Simulation summary

According to PBE+D3(BJ), CuSn2Zn3O6 [Pmm2] (at 6 GPa) has an electronic density of states near the Fermi level (within about 0.4 eV) of 0.175 states/eV per atom.